DFT results

β-Ga2O3
functional: r2SCAN
energy of formation: -2.09 eV per atom
measured: formation enthalpy = -1089.8 kJ/mol (298 K)

tetragonal AlFe3Si2 (space group P4/mmm)
functional: r2SCAN
volume: 10.5 Å³ per atom

monoclinic Ag8GaIn2 (space group C2/m)
functional: r2SCAN
adsorption energy of H2O by r2SCAN: -0.16 eV
adsorption energy of NH3 by r2SCAN: -0.48 eV
adsorption energy of H2O less that of NH3 by r2SCAN: 0.316 eV

trigonal Al2GeTe (space group P-3m1)
functional: r2SCAN+rVV10
energy of formation: -0.14 eV per atom

CeMg2Rh (space group Cmcm)
functional: r2SCAN
energy of formation: -0.44 eV per atom

trigonal MgO2Zn (space group P3m1), substitutional Cu on the Zn site
functional: the study of a defect (r2SCAN, against HSE06's band edges)
defect's formation energy in mid-gap, under the growth that favours it: 0.87 eV

3R-CuO2Rh, (01-12) facet
functional: r2SCAN
surface energy: 1.16 J/m²

trigonal Hg4MgTe5 (space group P3m1), (11-20) facet
functional: r2SCAN+rVV10
surface energy: 0.26 J/m²

WC-type BRu, (11-21) facet
functional: r2SCAN
adsorption energy of H2O by r2SCAN: -0.86 eV
adsorption energy of NH3 by r2SCAN: -1.24 eV
adsorption energy of H2O less that of NH3 by r2SCAN: 0.384 eV

Heusler Co2FeSi
functional: r2SCAN
energy of the cheapest swap of two unlike atoms: 0.66 eV

hexagonal Cu3Sc2Si (space group P63/mmc), (10-10) facet
functional: r2SCAN
adsorption energy of whole H2 in r2SCAN: -0.22 eV

monoclinic CuTe3ZnZr (space group C2/m), (40-1) facet
functional: r2SCAN
surface energy: 0.26 J/m²